* cluster of 6 magnesium atoms on the otherwise adsorbate-free (110) face of rutile TiO2: r2SCAN+rVV10 (remark: depends on the slab's thickness; this method missed its lab check; reactions weren't searched for, so a lower one may exist) energy of a form that breaks surface bonds, relative to the lowest intact form -0.10 eV
* Co2 cluster on a (101)-oriented α-cristobalite SiO2 substrate with NH2 at an areal density of 4.9 nm⁻²: r2SCAN+rVV10 (remark: the surface is metastable, as it has a lower form; this method missed its lab check; reactions weren't searched for, so a lower one may exist) energy of a form that breaks surface bonds, relative to the lowest intact form -1.40 eV